Task: estimate the r2SCAN+rVV10 result for the reaction O-[C3H9Si]* + Ru(EtCp)2 → O-Ru(EtCp)* + [C3H9Si]EtCp (Ru(EtCp)2 = bis(ethylcyclopentadienyl)ruthenium) at a full inhibitor layer of (dimethylamino)trimethylsilane (bound by SiMe3(NMe2) + H* → SiC3H9* + C2H7N; 3.4 per nm²), less one molecule per cell, on amorphous TiO2 with 4.1 OH per nm² (1.46 nm² cell) (remark: one patch of a glass that a learned potential made).
Answer: reacting Si-C distance at the transition state 2.13 Å, reacting Ru-O distance at the transition state 2.57 Å, reacting Si-O distance at the transition state 1.90 Å, reacting Ru-C distance at the transition state (shortest of 5) 2.16 Å and reacting Ru-C distance at the transition state (longest of 5) 2.55 Å

Task: estimate the r2SCAN+rVV10 result for the reaction O-[C3H9Si]* + InMe3 → O-InMe2* + [C3H9Si]Me (InMe3 = trimethylindium) at a full inhibitor layer of (dimethylamino)trimethylsilane (bound by SiMe3(NMe2) + H* → SiC3H9* + C2H7N; 2.8 per nm²), less one molecule per cell, on amorphous SiO2 with 4.1 OH per nm² (1.45 nm² cell) (remark: one patch of a glass that a learned potential made; the slab has a lower form).
Answer: reacting Si-C distance at the transition state 2.03 Å, reacting In-O distance at the transition state 2.19 Å, reacting Si-O distance at the transition state 2.00 Å and reacting In-C distance at the transition state 2.56 Å